clean vicinal Si(001)-2×1 with rebonded SB steps, reaction PH3(g) → PH2* + H* (dissociative adsorption) at two neighbouring rebonded atoms at a step's foot (bare Si and bare Si), 4.73 nm² cell by RPBE//r2SCAN+rVV10 (remark: r2SCAN+rVV10 missed its lab check on barriers; a structure isn't fully relaxed; its electronic state is in doubt; other bonds change too; the steps were kept buckled, though a level form with spins is lower in some methods) -> reverse barrier height Eb,rev 1.35 eV